Computed values

Within r2SCAN+rVV10, the etch step (*O)SiCl3 + HF(g) → *OH + SiCl3F(g) (HF breaking the last Si-O back bond; once the site has reacted with 2 HCl) on (101) surface of α-cristobalite SiO2 with a single-silanol density of 4.9 nm⁻² (1.63 nm² cell) is found to have a ZPE(TS) − ZPE(adsorbed reactant) of -0.09 eV, a ZPE correction to ETS (referenced to the separated reactants) of -0.01 eV, a ZPE correction to the reactant adsorption energy of 0.09 eV and a zero-point energy correction to the reaction energy from separated reactants to separated products of 0.09 eV.
Within r2SCAN+rVV10, the reaction O-H* + InMe3 → O-InMe2* + CH4 (first ligand exchange) on 4H-polytype SiC(0001) carrying one OH on every surface Si atom (0.98 nm² cell) (remark: on the hexagonally stacked one of this polytype's two terraces) is found to have a ΔE_ZPE for the forward barrier from the adsorbed state of -0.12 eV, a ΔZPE‡ relative to the separated reactants of -0.05 eV, a zero-point energy correction to the adsorption energy before reaction of 0.06 eV and a zero-point energy correction to the reaction energy (separated reactants to separated products) of 0.04 eV.
Within r2SCAN+rVV10, the etch step CH2F2(g) → CH2F (on 1 P) + F (on 1 Ga) (CH2F2 breaking its C-F bond) on bare GaP(110) surface (1.25 nm² cell) is found to have a zero-point vibrational energy correction to the barrier from the adsorbed state of -0.04 eV, a ZPE(TS) − ZPE(separated reactants) of -0.01 eV, a zero-point correction to the adsorption energy before reaction of 0.03 eV and a difference in zero-point vibrational energy between the product and the separated reactants of -0.01 eV.
The ligand transfer F* + HCOOH → HCOO* + HF, which hands HCOO to a top Zr atom (originally bonded to 5 F and 3 O) on fluorinated m-ZrO2(-111) with 18.0 F/nm² (1.33 nm² cell) was studied in r2SCAN+rVV10 (remark: the starting site has a lower form; the surface is metastable, as it has a lower form), where its zero-point vibrational energy correction to the barrier from the adsorbed state equals -0.11 eV, its ZPE(TS) − ZPE(separated reactants) equals -0.04 eV and its zero-point correction to the adsorption energy before reaction equals 0.07 eV.
The etch step (*Si)2SiBr2 + HCl(g) → (*Si)SiBr2Cl + *SiH (HCl breaking the Si-Si back bond; once the site has reacted with 1 Br2) on Si(100)-(2×1), with one Br on each dimer atom (1.18 nm² cell) was studied in r2SCAN+rVV10 (remark: includes the strain of a crowded layer; one ligand starts as a bridge to another atom), where its ZPE(TS) − ZPE(adsorbed reactant) equals -0.07 eV, its ZPE correction to ETS (referenced to the separated reactants) equals -0.03 eV, its ZPE correction to the reactant adsorption energy equals 0.03 eV and its zero-point energy difference, product minus isolated reactants equals 0.08 eV.
Within r2SCAN+rVV10, the ligand transfer F* + SiHCl3 → Cl* + SiHFCl2, which hands Cl to a top Zn atom (originally bonded to 4 F and 1 O) on (10-10) surface of fluorinated wurtzite-type ZnO, 11.9 F atoms/nm² (1.34 nm² cell) (remark: the saddle covers only a later part of the step; the surface is metastable, as it has a lower form) is found to have a zero-point vibrational energy correction to the barrier from the adsorbed state of 0.04 eV and a ZPE(TS) − ZPE(separated reactants) of 0.05 eV.
Within r2SCAN+rVV10, the reaction H2O → OH* + H* (dissociative adsorption) on bare GaAs(110) surface (1.35 nm² cell) is found to have a zero-point correction to Ea from the adsorbed state of -0.19 eV, a zero-point correction to ETS, with the separated reactants as the zero of energy of -0.09 eV, a zero-point energy correction to the adsorption energy before reaction of 0.10 eV and a zero-point vibrational contribution to the energy of reaction, with the separated reactants as the zero of energy and the product as the final state of -0.03 eV.
Within r2SCAN+rVV10, the etch step *W + *NH2 + HF(g) → *W-F + NH3(g) (HF turning NH2 into NH3; once the site has reacted with 2 HF) on bare tetragonal W2N(001), of the β-Mo2N type (1.46 nm² cell) (remark: the surface is metastable, as it has a lower form) is found to have a zero-point vibrational energy correction to the barrier from the adsorbed state of -0.07 eV, a ZPE(TS) − ZPE(separated reactants) of -0.01 eV, a zero-point correction to the adsorption energy before reaction of 0.06 eV and a zero-point energy correction to the reaction energy, from separated reactants to separated products of 0.00 eV.